formula; space group; case; functional; remark; result
Mg₂CdZnTe₄; Cm; neutral Mg_Cd, 32-site supercell, all Δμ = 0 relative to the elemental phases; PBEsol; -; defect formation energy -0.87 eV
La2AgP2O; C2/m; (110) surface, 12.1 Å film; r2SCAN; -; calculated Eg 0.84 eV
Zr2TaSe5Te; P1; neutral Ta interstitial, 36-atom cell; rVV10; -; density of states within about 0.4 eV of the Fermi energy 0.458 states/eV per atom
HfFe4Al8; I4/mmm; Pb substituting for Al (12-fold site), 1 in 32; PBEsol; -; ΔE_sub 2.65 eV
LaGaSbBi; P2₁; P_Bi, 1/8 substitution; HSE06; doubtful: it includes the strain energy of another functional's geometry; ΔE_sub 0.19 eV
YScAgCu(110); F4̄3m; 4.8 Å thick film; LDA; doubtful: it includes the strain energy of another functional's geometry; specific surface energy 1.38 J m-2
Cr (chromium); Pm3̄n; Al_Cr (12-fold site), 1/32 substitution; HSE06; -; ΔE_sub 0.15 eV
Cs₄HF₂Br; Pmmm; -; r2SCAN; -; formation energy from the elements -1.94 eV per atom
CuHg₂AlS₄; I4̄; Au_Hg (site 2 of 2), 1/10 substitution; vdW-DF-cx; -; "calculated largest Eg near the Fermi energy 0.408 eV; calculated energy gap between occupied and unoccupied states 0.000 eV"
In8Ga; I4/mmm; -; MACE-MPA-0 (machine-learned potential); doubtful: it relaxed to a cell whose proportions differ from the given one's by over 8%; "single-crystal elastic constant C44 6.62 GPa; ω_max(Γ) of the simulation cell 91.78 1/cm; Poisson's ratio from the Hill-averaged bulk and shear moduli 0.437; polycrystalline longitudinal sound velocity 2.375 km s⁻¹; shear sound speed (polycrystalline) 0.793 km s⁻¹; ΘD (elastic) 90.40 K"
Au₂HgSiSTe₂Se; Cm; -; sX-LDA; -; calculated Eg 0.75 eV
HgZn₃Te₄; Pmm2; -; HSE06; -; "calculated largest Eg near the Fermi energy 1.455 eV; calculated energy gap between occupied and unoccupied states 1.455 eV"